DFT results

DFT-PBEsol gives Mg3Hg3S4Se2 (P4mm) a bulk modulus K of 74 GPa.
DFT-PBEsol predicts that Ca3BBiO3 (P6_3/mmc) has a volume per atom of 18.3 Å^3/atom.
DFT-r2SCAN gives Ga2S3 (Imm2) (under biaxial strain of +1% in the (001) plane, other dimensions fixed) an E_strain of 1.082 meV per atom and a mean in-plane stress σ∥ (positive = tensile) of 0.968 GPa.
DFT-PBEsol predicts that Pb7HgTe8 (Pmmm) has a volume per atom of 32.7 Å^3/atom.
DFT-r2SCAN predicts that Nb3Ru4Ag (I4/mmm) (fixed Nb3Ru4Cu cell) has a basal-plane ρe-ph at 300 K of 37.56 μΩ·cm, an e-ph resistivity at 300 K (I ∥ c) of 40.67 μΩ·cm, an electron-phonon coupling parameter of 0.511 and an electron MFP at 300 K of 20.02 nm.
GW (G0W0@r2SCAN) predicts that Sr2Ca4TeSe5 (C2) (applied [100]–[010] shear of +2.25%) has a theoretical band gap of 3.62 eV.
RPA@r2SCAN gives ZrV2C2 (Immm) a heat of formation of -0.68 eV atom⁻¹.
DFT-r2SCAN gives Cu2SnS2Se (Imm2) a D_calc of 5.123 g/cm³, a ⟨dNN⟩ of 2.345 angstrom, an a-axis lattice constant of 3.942 angstrom, a b of 11.67 angstrom, a c of 5.477 angstrom and an average of the 4 shortest interatomic distances from the Sn site of 2.519 angstrom.
GAM gives AsTeCl (P6_3mc) (fixed AsSeCl cell) a theoretical Eg^dir of 1.373 eV.
DFT-r2SCAN predicts that BaSr2Cu (P4mm) has a near-Fermi-level density of states (DOS, window half-width ≈ 0.2 eV) of 0.975 states/eV per atom, a direction-averaged ωp of 2.905 eV, a bare in-plane plasma frequency ωp,ab of 2.842 eV, a c-axis Drude plasma frequency of 3.028 eV, a direction-averaged resistivity scaling figure of merit (ρ0λ) of 22.91 10⁻¹⁶ Ω m² and a basal-plane resistivity scaling figure of merit (ρ0λ) of 21.67 10⁻¹⁶ Ω m².
DFT-PBEsol gives Co3Pt6CuNi2 (C2/m) a bulk modulus K of 249 GPa.
DFT-HSE06 gives LaSO (I4/mmm) a theoretical Eg^dir of 3.124 eV.